An O atom (bonded to 4 In; to 3 In without the defect; 3.57 Å from the defect) at an O vacancy holding one H (charge -1; as H on metal; the missing O was bonded to 2 In and 1 Ga; nearest metals In at 1.6 Å, In at 2.1 Å, Ga at 2.4 Å, Zn at 3.6 Å and In at 3.9 Å) in amorphous In-Ga-Zn oxide (In:Ga:Zn = 10:1:1) was studied in LAK on r2SCAN geometries (remark: such values missed their lab check; a learned potential made the glass; it may ionize in a larger cell; metals trap two of the electrons, and in HSE06 such forms are almost never as stable as charge +1), where its ¹⁷O QCC (C_Q) equals 2.21 MHz. Within HSE06 on r2SCAN geometries, an O atom (bonded to 2 Ga and 1 Zn; to 1 In, 2 Ga and 1 Zn without the defect; 3.91 Å from the defect) at interstitial H (charge -1; as a hydroxyl; nearest metals Zn at 2.6 Å, Zn at 2.6 Å, In at 2.6 Å, In at 2.8 Å and In at 2.8 Å) in amorphous mixed oxide of indium, gallium and zinc in the atomic proportions 2:1:3 (remark: such values missed their lab check; a learned potential made the glass; it may ionize in a larger cell; metals trap two of the electrons, and in HSE06 such forms are almost never as stable as charge +1; includes a lasting rearrangement of the glass) is found to have a ¹⁷O QCC (C_Q) of 4.36 MHz. An O atom (bonded to 2 Ga and 1 Zn; 1.97 Å from the defect) at interstitial H (charge -1; as a hydroxyl; nearest metals Ga at 2.4 Å, Ga at 2.5 Å, Ga at 2.6 Å, Ga at 2.8 Å and Zn at 3.0 Å) in amorphous Ga-Zn-O with Ga:Zn = 2:1 was studied in r2SCAN meta-GGA (remark: such values missed their lab check; a learned potential made the glass; metals trap two of the electrons; includes a lasting rearrangement of the glass), where its ¹⁷O QCC (C_Q) equals 5.25 MHz and its quadrupolar asymmetry parameter η_Q equals 0.50. An O atom (bonded to 3 In at 2.05 to 2.14 Å) in amorphous In-Ga-O with In:Ga = 2:1 (quenched, defect-free, sample ID 7) was studied in r2SCAN with semicore states (remark: such values missed their lab check; a learned potential made the glass), where its ¹⁷O QCC (C_Q) equals 4.77 MHz. An O atom (bonded to 4 Zn; 3.83 Å from the defect) at interstitial H (charge -1; as H on metal; nearest metals Zn at 1.6 Å, Zn at 1.6 Å, Ga at 3.0 Å, Zn at 3.5 Å and Zn at 3.6 Å) in amorphous Ga-Zn-O with Ga:Zn = 1:2 was studied in r2SCAN meta-GGA (remark: such values missed their lab check; a learned potential made the glass; usually not the lowest form at this charge; includes a lasting rearrangement of the glass), where its ¹⁷O QCC (C_Q) equals 1.05 MHz and its quadrupolar asymmetry parameter η_Q equals 0.88. Within r2SCAN meta-GGA, an O atom (bonded to 1 In and 3 Zn; 2.93 Å from the defect) at an O vacancy holding one H (charge +1; as H on metal; the missing O was bonded to 1 In and 2 Zn; nearest metals Zn at 1.8 Å, Zn at 1.9 Å, In at 2.4 Å, In at 3.4 Å and Zn at 3.5 Å) in amorphous In-Zn-O with In:Zn = 1:1 (remark: such values missed their lab check; a learned potential made the glass) is found to have a ¹⁷O QCC (C_Q) of -1.80 MHz and a quadrupolar asymmetry parameter η_Q of 0.29. An O atom (bonded to 2 In and 2 Ga; to 2 In and 1 Ga without the defect; 2.90 Å from the defect) at an O vacancy holding one H (charge -1; as H on metal; the missing O was bonded to 1 In, 1 Ga and 2 Zn; nearest metals Ga at 1.7 Å, Zn at 1.9 Å, Zn at 1.9 Å, In at 2.6 Å and Ga at 3.2 Å) in amorphous mixed oxide of indium, gallium and zinc in the atomic proportions 4:2:3 was studied in HSE06 on r2SCAN geometries (remark: such values missed their lab check; a learned potential made the glass; metals trap two of the electrons, and in HSE06 such forms are almost never as stable as charge +1), where its ¹⁷O QCC (C_Q) equals 2.84 MHz. An O atom (bonded to 1 In and 2 Ga; 3.20 Å from the defect) at interstitial H (charge -1; as a hydroxyl; nearest metals Ga at 2.4 Å, In at 2.6 Å, Ga at 2.7 Å, Ga at 2.8 Å and Ga at 3.1 Å) in amorphous In-Ga oxide (In:Ga = 1:2) was studied in r2SCAN meta-GGA (remark: such values missed their lab check; a learned potential made the glass; metals trap two of the electrons, and in HSE06 such forms are almost never as stable as charge +1; includes a lasting rearrangement of the glass), where its ¹⁷O QCC (C_Q) equals 6.39 MHz and its quadrupolar asymmetry parameter η_Q equals 0.27. An O atom (bonded to 2 In and 2 Zn; 3.09 Å from the defect) at an O vacancy holding one H (charge -1; as H on metal; the missing O was bonded to 2 In and 2 Zn; nearest metals In at 1.9 Å, Zn at 2.1 Å, Zn at 2.1 Å, In at 2.2 Å and Zn at 3.5 Å) in amorphous In-Zn-O with In:Zn = 1:2 was studied in HSE06 on r2SCAN geometries (remark: such values missed their lab check; a learned potential made the glass; it may ionize in a larger cell; metals trap two of the electrons, and in HSE06 such forms are almost never as stable as charge +1), where its ¹⁷O QCC (C_Q) equals -3.84 MHz. Within r2SCAN meta-GGA, an O atom (bonded to 2 Ga and 1 Zn; 3.47 Å from the defect) at interstitial H (charge +1; as a hydroxyl; nearest metals Zn at 2.5 Å, Ga at 2.5 Å, Ga at 2.5 Å, Ga at 2.6 Å and Zn at 2.8 Å) in amorphous Ga-Zn oxide (Ga:Zn = 1:1) (remark: such values missed their lab check; a learned potential made the glass; includes a lasting rearrangement of the glass) is found to have a ¹⁷O QCC (C_Q) of 5.47 MHz and a quadrupolar asymmetry parameter η_Q of 0.39. Within HSE06 on r2SCAN geometries, an O atom (bonded to 1 In and 2 Ga; 3.93 Å from the defect) at an O vacancy with one H 6.0 Å away (charge -1; as H on metal; the missing O was bonded to 1 In and 2 Ga; the metals nearest to the vacant site are In at 2.0 Å, Zn at 2.3 Å, Ga at 2.5 Å, Ga at 3.0 Å and In at 3.1 Å) in amorphous In-Ga-Zn oxide (In:Ga:Zn = 2:3:1) (remark: such values missed their lab check; a learned potential made the glass; it may ionize in a larger cell; metals trap two of the electrons, and in HSE06 such forms are almost never as stable as charge +1) is found to have a ¹⁷O QCC (C_Q) of 5.49 MHz. An O atom (bonded to 1 In and 3 Zn at 1.96 to 2.27 Å) in amorphous mixed oxide of indium, gallium and zinc in the atomic proportions 1:1:2 (quenched, defect-free, sample ID 7) was studied in r2SCAN with semicore states (remark: such values missed their lab check; a learned potential made the glass), where its ¹⁷O QCC (C_Q) equals -1.81 MHz. An O atom (bonded to 1 In, 1 Ga and 1 Zn; 3.60 Å from the defect) at an O vacancy with one H 3.5 Å away (charge -1; as H on metal; the missing O was bonded to 2 In and 1 Zn; the metals nearest to the vacant site are In at 1.6 Å, Zn at 1.7 Å, Zn at 1.8 Å, In at 3.6 Å and Zn at 4.0 Å) in amorphous mixed oxide of indium, gallium and zinc in the atomic proportions 2:1:2 was studied in r2SCAN meta-GGA (remark: such values missed their lab check; a learned potential made the glass; metals trap two of the electrons, and in HSE06 such forms are almost never as stable as charge +1), where its ¹⁷O QCC (C_Q) equals 4.43 MHz and its quadrupolar asymmetry parameter η_Q equals 0.59. An O atom (bonded to 3 Ga at 1.88 to 1.90 Å) in amorphous In-Ga oxide (In:Ga = 1:5) (defect-free, quenched sample 6) was studied in r2SCAN with semicore states (remark: such values missed their lab check; a learned potential made the glass), where its ¹⁷O QCC (C_Q) equals 5.94 MHz. Within LAK on r2SCAN geometries, an O atom (bonded to 3 In at 2.12 to 2.27 Å) in amorphous In-Zn-O with In:Zn = 5:1 (quenched, defect-free, sample ID 4) (remark: such values missed their lab check; a learned potential made the glass) is found to have a ¹⁷O QCC (C_Q) of 4.31 MHz. Within r2SCAN meta-GGA, an O atom (neighbours Ga at 1.94 Å (which has 4 O), Ga at 1.97 Å (5 O), Ga at 2.07 Å (5 O); 2.23 Å from the defect) at an O vacancy holding one H (charge +1; as H on metal; the missing O was bonded to 3 Ga; nearest metals Ga at 1.8 Å, Ga at 1.8 Å, Ga at 2.0 Å, Zn at 2.9 Å and Ga at 3.0 Å) in amorphous Ga-Zn-O with Ga:Zn = 5:1 (remark: such values missed their lab check; a learned potential made the glass) is found to have a ¹⁷O QCC (C_Q) of 6.79 MHz and a quadrupolar asymmetry parameter η_Q of 0.21.